Formula & Symmetry & Functional & Result \\
\hline
BaCu2Ga2 & I4/mmm & DFT-HSE06 & calculated band gap 0.00 eV \\
Pb3Ga2O6 & I4/mmm & SevenNet-0 (machine-learned potential) & formation energy -1.33 eV/atom \\
ZrFePt2 & C2/m & DFT-r2SCAN & calculated band gap 0.00 eV \\
PtCo2Al & I-4m2 & MACE-MPA-0 (machine-learned potential) & shear modulus (Hill average) 70.75 GPa; Young's modulus (Hill average) 189.6 GPa; elastic constant C11 255.7 GPa; elastic constant C12 154.6 GPa; elastic constant C13 177.6 GPa; elastic constant C33 251.1 GPa \\